DFT results

orthorhombic Zn$_5$MgBa$_{12}$ in #71 was studied in r2SCAN, where its average volume per atom equals 45.5 Å3/atom.
orthorhombic HfNiCsS$_3$ in #63 was studied in r2SCAN, where its average volume per atom equals 23.4 Å3/atom.